First-principles data

CH3OH on Si-terminated Mo3Si(110) was studied in detailed balance with unit sticking on r2SCAN+rVV10//rev-vdW-DF2 (remark: the same calculation in rev-vdW-DF2 missed its lab check on binding energies), where its log10 k_des (s⁻¹) at 200 °C equals 8.2, its log10 k_des (s⁻¹) at 300 °C equals 9.6 and its log10 k_des (s⁻¹) at 400 °C equals 10.5.
A suspended (111)-oriented film, 1.84 nm in thickness, of cubic CoSi2 in Fm-3m (18 atomic layers thick, terminated on each side by Si 0.77 Å above the next Co plane before relaxation, ordered top-side H adsorption at 8.2×10¹⁴ atoms/cm²) was studied in RPBE on rescaled r2SCAN geometries (remark: this method missed its lab check on elements' work functions), where its electron work function W, mean of the top and bottom sides equals 4.60 eV.
Within rev-vdW-DF2//r2SCAN+rVV10, Ti(OMe)4 adsorbed on fluorinated monoclinic HfO2(-111), with 18.3 F per nm² (non-dissociative adsorption, θ = 0.76 nm⁻²) (remark: not checked against measurements; counts from the monomer, though the vapour can be largely dimers; the surface is metastable, as it has a lower form; a bond of the surface opens) is found to have an adsorption energy, negative when adsorption is favourable of -2.10 eV.
Within B3LYP-D4/C-PCM, the transition state in the aqueous oxidation of the Ge-Ge bond of GeH3-GeH3 (a cluster model of germanium) by H2O2 (3 further explicit waters, etchant at 1 mol/L, one-step oxidation; at this point: 2 Ge-O bonds form, Ge-Ge breaks, O-O breaks and 4 H transfers) is found to have a distance between the central Ge and the leaving Ge of 2.642 angstrom, a magnitude of the imaginary wavenumber of 561 1/cm, a d(Ge–O) of the forming bond of 2.332 angstrom and an attack angle relative to the bond to the leaving group of 55 °.